Simulation summary

reaction SiH3N(CH3)2* → N(CH3)2* + SiH3* on Si-terminated PtSi(011) (axes b < a < c) precovered with 6.3 Cl per nm², in-plane cell area 1.58 nm² by RPBE//rev-vdW-DF2 (remark: the surface itself rearranges) => energy of the transition state relative to the gas-phase reactant 2.63 eV
bare low-quartz SiO₂(0001), reconstructed with surface siloxane bridges, plus 0.7 added HF per nm², recoil ejection of SiF from the surface, 1.44 nm² cell, 0 K, one simulation of a 23.94 eV kick along the outward normal to the whole SiF unit, which is anchored by 3 Si-O bonds and whose Si sits 1.52 Å below the top atom by r2SCAN molecular dynamics => rise of the SiF (at 5.48 fs) 0.53 Å, rise of the SiF (at 11.2 fs) 1.02 Å, rise of the SiF (at 18.69 fs) 1.53 Å, rise of the SiF (at 27.58 fs) 2.04 Å, rise of the SiF (at 36.5 fs) 2.50 Å, rise of the SiF (at 48.49 fs) 3.07 Å
aqueous-phase reaction of OH⁻ with SiH₂(SiH₃)-SiH₃ (Si cluster model) that breaks the Si-Si bond, 1 M etchant, 4 more waters treated explicitly, associative channel by r2SCAN-D4/SMD//B3LYP-D4 (remark: this method missed its lab check) => Gibbs energy of the reactant complex relative to the separated reactants (25 °C) 26.3 kJ/mol, Gibbs energy of the first transition state relative to the separated reactants (Si-O forms, 25 °C) 48.3 kJ/mol, Gibbs energy of the first intermediate relative to the separated reactants (adduct, 25 °C) 37.0 kJ/mol, Gibbs energy of the second transition state relative to the separated reactants (Si-Si breaks, 25 °C) 62.5 kJ/mol, Gibbs energy of the second intermediate relative to the separated reactants (with the bond broken and a new group on the center, 25 °C) 39.8 kJ/mol, Gibbs energy of the third transition state relative to the separated reactants (H transfer, 25 °C) 34.7 kJ/mol
HfC (Fm3̄m, No. 225), Ni atom occupying a Hf lattice site (NiHf) by optB86b-vdW on r2SCAN geometries (remark: not checked against measurements) => solution energy (against bulk Ni and bulk Hf) 5.89 eV
transition state of the gas-phase protolysis Ni(Me-amd)2 + HCOOH → Ni(Me-amd)(HCOO) + HMe-amd, singlet path; HMe-amd: N,N'-dimethylacetamidine, Me-amd: N,N'-dimethylacetamidinate by ωB97X-D3(BJ) (remark: spin-contaminated) => Ni-N distance (breaking bond) 1.99 Å, Ni-N Mayer bond order (breaking bond) 0.66, H-O distance (breaking bond) 1.58 Å, H-O Mayer bond order (breaking bond) 0.26, Ni-O distance (forming bond) 2.09 Å, Ni-O Mayer bond order (forming bond) 0.38
zincite (ZnO), Pd atom occupying a Zn lattice site (PdZn), charge -1, spin 1/2, about Cs symmetry, nucleus: O with 3 Zn at 1.90 to 1.95 Å and 1 Pd at 2.11 Å, 2.11 Å from the atom with the most spin, mean of 2 alike by PBEsol on HSE06 geometries => isotropic ¹⁷O hyperfine coupling a -4.75 MHz, axial ¹⁷O hyperfine coupling b (A∥ = a + 2b) -10.9 MHz, quadrupole coupling eQVzz/h of ¹⁷O 1.08 MHz, net spin on the atom (in its Voronoi cell) 0.068 electrons
individual Nb atom on the (100) surface of Ag by transition-state theory on r2SCAN+rVV10 (remark: this method missed its lab check on barriers) => rate per path of hopping in the easiest direction (25 °C) 410 s⁻¹, rate per path of hopping in the easiest direction (100 °C) 38000 s⁻¹, rate per path of hopping in the easiest direction (250 °C) 6.9e+06 s⁻¹, rate per path of hopping in the easiest direction (400 °C) 1.2e+08 s⁻¹
aqueous conversion of [Cr(C6H4O2)(OH)(H2O)3] (octahedral, quartet, ligand bound by 2 phenolic O) to [Cr(C6H5O2)(OH)2(H2O)3] (octahedral, quartet, ligand bound by 1 phenolic O, protonated at phenolic O), balanced by liquid water; ligand, in any protonation state: catecholate by LC-ωPBE-D3(BJ)/SMD//B3LYP-D4 with no outer waters (remark: not checked against measurements) => standard Gibbs energy change at 25 °C 29.8 kJ/mol